Task: estimate the SevenNet-0 (machine-learned potential) result for ZnLa2Ge3Si3 [Amm2, orthorhombic].
Answer: cell volume per atom 21.3 Å³/atom

Task: estimate the DFT (PBE) result for an ultrathin sheet of ordered SnS0.5Se1.5.
Answer: mh* (harmonic average over directions) 0.390 m0